Computed values

At the r2SCAN meta-GGA level, Cu at the Σ9 symmetric tilt boundary with GB plane (221) and tilt axis [1-10] in bcc Mo (most open Mo substitutional site, solute coverage 1/0.89 nm⁻²) (remark: this method missed its lab check) shows a segregation energy from substitutional solution in bulk molybdenum (negative when the solute is bound) of -0.24 eV.